{"compound": "orthorhombic BaBr2", "space_group": "Pnma", "system": "(001) surface plane, film thickness 19.7 Å", "method": "PET-OMat-S (machine-learned potential)", "surface energy [J/m²]": 0.2}